Calculated properties

With HSE06 hybrid DFT, we obtain for La3Lu2Ga3O12 garnet a theoretical band gap of 4.76 eV. With HSE06+D3, we obtain for hexagonal VW7S16 (P-6m2) a theoretical band gap of 0.00 eV.